gaseous Zr(CH2tBu)Cl3⁺, doublet, rearranged, cation of: trichloro(neopentyl)zirconium | ωB97X-D3(BJ) | shortest Zr–C distance 2.483 Å | shortest Zr–Cl distance 2.279 Å
bare Ru(0001), reaction C6H6N* + H2O → aniline + OH* at a full inhibitor layer of aniline (bound by aniline → C6H6N* + ½ H2; 1.9 per nm²), 1.57 nm² cell, gas at 10 Pa | transition-state theory on r²SCAN+rVV10 (remark: this method missed its lab check on layers' densities and losses) | common logarithm of k_des in s⁻¹ for the volatile product at 250 °C -10.4 | log10 of the fraction of impinging molecules that react at 250 °C -18.2